crystal	case	method	remark	result
aminated m-HfO2(001) (3.8 μ-NH2 and 3.8 μ-OH per nm²)	reaction N-H* + SiMe3(NMe2) → N-SiMe3* + HNMe2 (SiMe3(NMe2) = (dimethylamino)trimethylsilane), 1.06 nm² supercell, gas pressure 10 Pa	transition-state theory on optB88-vdW//r2SCAN+rVV10	r2SCAN+rVV10 missed its lab check on sticking probabilities; a lower path may exist; the slab has a lower form	log10 of the net rate per site in s⁻¹ at 150 °C, ignoring competing reactions -11.9; log10 of the net rate per site in s⁻¹ at 250 °C, ignoring competing reactions -10.1; log10 of the net rate per site in s⁻¹ at 350 °C, ignoring competing reactions -8.9; log10 of the net rate per site in s⁻¹ at 450 °C, ignoring competing reactions -8.0
gas-phase dissociation SiMeBr3⁻ → SiBr3 + CH3⁻	-	ωB97M-V//ωB97X-D3(BJ)	not checked against measurements	dissociation energy D_0 4.58 eV
ruthenium (11-20) surface (hcp) with one aluminum adatom in each surface cell	80 Å² surface supercell	LAK + Boltzmann transport	the same calculation in r2SCAN missed its lab check	diffusivity of surface scattering, 1 - p (0 if perfectly specular) 0.722; current-direction-averaged slope of film resistivity versus inverse thickness per surface, thick-film limit 5.54 μΩ cm nm; Δρ·d per surface, thick-film limit, I ∥ [0001] 2.78 μΩ cm nm; Δρ·d per surface, thick-film limit, I ∥ [1-100] 8.29 μΩ cm nm; defect cross-section for diffuse scattering 6.1 Å²; excess ρ·t over the clean surface for a normalized defect density of 1 nm⁻² 0.47 μΩ cm nm
interstitial O in amorphous In-Ga oxide (In:Ga = 2:1)	at a site where it rests at charge 0 as a peroxide ion, with O bonded to Ga at 1.96 Å, Ga at 2.23 Å, and O bonded to Ga at 1.96 Å, In at 2.28 Å	DFT-r2SCAN	a learned potential made the glass; not checked against measurements, and a related check on crystals missed; a single hole may be bound too weakly; one site in one model	charge-state transition level (0/−1) under the CBM 0.43 eV; charge-state transition level (−1/−2) under the CBM 0.68 eV; charge-state transition level (0/−1) referenced to the VBM 1.02 eV; charge-state transition level (−1/−2) referenced to the VBM 0.77 eV